Calculated properties

We ran r2SCAN meta-GGA on Ta3WRe2C in Fd-3m and found that its density is 17.43 g/cm³, its cohesive energy is 8.13 eV/atom and its states at Fermi level is 0.719 per eV per atom.
When Ba4Sr4PbFe4Sn2O16Cl6 in P-4m2 is calculated with r²SCAN+U, the density is 5.24 g/cm³ and the energy above competing phases is 51 meV/atom.
We ran r2SCAN meta-GGA on Cd2 O8 Pb3 in #186 and found that its density is 8.38 g/cm³, its energy above competing phases is 38 meV/atom and its cohesive energy is 3.61 eV/atom.
We ran r2SCAN meta-GGA on Co3 Sb12 Tl1 Zn1 in #148 and found that its density is 7.89 g/cm³, its cohesive energy is 2.87 eV/atom and its states at Fermi level is 0.439 per eV per atom.
We ran r²SCAN+D4 on Bi6 Po1 Te2 in #164 and found that its density is 8.87 g/cm³, its energy above competing phases is 16 meV/atom and its states at Fermi level is 0.046 per eV per atom.
We ran r2SCAN meta-GGA on As1 Ba1 Cs4 O12 Sb3 Sr3 in #143 and found that its density is 4.86 g/cm³, its energy above competing phases is -9 meV/atom and its cohesive energy is 4.45 eV/atom.
We ran r2SCAN meta-GGA on WMoO6 in P-1 (no spin) and found that its density is 5.84 g/cm³ and its cohesive energy is 6.02 eV/atom.
When Ag2 Ca1 in #74 is calculated with DFT (PBEsol), the density is 6.35 g/cm³, the energy above competing phases is -13 meV/atom and the states at Fermi level is 0.37 per eV per atom.